{"compound": "LaTa2Ge2", "space_group": "#139", "method": "DFT-PBEsol", "density of states within about 0.2 eV of the Fermi level [states/eV per atom]": 0.333, "shear modulus (Hill average) [GPa]": 45.65, "Young's modulus (Hill average) [GPa]": 122.7, "elastic constant C11 [GPa]": 161.4, "elastic constant C12 [GPa]": 154.6, "elastic constant C13 [GPa]": 80.06}
{"compound": "Lu2InGaN4", "space_group": "#38", "method": "mBEEF", "volume [Å³/atom]": 15.0}
{"compound": "CsAu2PSe4", "space_group": "#23", "system": "at 1.5 GPa", "method": "evGW0@r2SCAN", "calculated band gap [eV]": 2.57}
{"compound": "Mn2N", "space_group": "P63/mmc", "method": "PET-OMat-S (machine-learned potential)", "lowest optical phonon at the zone centre (negative if imaginary) [cm⁻¹]": 167.7}
{"compound": "Mn2CoSi", "space_group": "F-43m", "system": "on the lattice of Mn2RuSi", "method": "PBEsol+DMFT", "remark": "doubtful: a control may not isolate what it is meant to, or may not be quite as described", "largest lasting moment of a d shell in the paramagnet [μB]": 3.029, "largest instantaneous moment of a d shell [μB]": 3.301}
{"compound": "zirconium(III) nitride", "space_group": "#189", "method": "OFR2", "formation energy [eV/atom]": -1.68, "experiment": "ZrN (Fm-3m): formation enthalpy -87 kcal/mol (298 K)"}
{"compound": "SrAu2Zn2", "space_group": "#139", "method": "DFT-r2SCAN", "resistivity from phonons at 300 K (in the basal plane) [μΩ cm]": 12.34, "resistivity from phonons at 300 K (along c) [μΩ cm]": 22.48, "electron-phonon coupling constant λ": 0.430, "electrons' mean free path at 300 K [nm]": 9.507}
{"compound": "BaCa3Al8", "space_group": "P3m1", "method": "DFT-PBEsol", "formation energy [eV/atom]": -0.29}